AlNbCN (P-6m2) by rVV10 => calculated band gap E<sub>g</sub> 0.0 eV
Ba2FePbO6 (Fm-3m) by HSE12s (remark: not the ground state) => calculated band gap E<sub>g</sub> 0.0 eV
Pt<sub>2</sub>PdNi<sub>4</sub> (C2/m), FM ordering by DFT (LDA) => calculated band gap E<sub>g</sub> 0.0 eV
Zn2SiO4 (I-42d), at 5 GPa by hybrid DFT (HSE06) => calculated band gap E<sub>g</sub> 4.8 eV [experiment: Zn2SiO4 (willemite, R-3) at ambient pressure: band gap = 5.4 eV]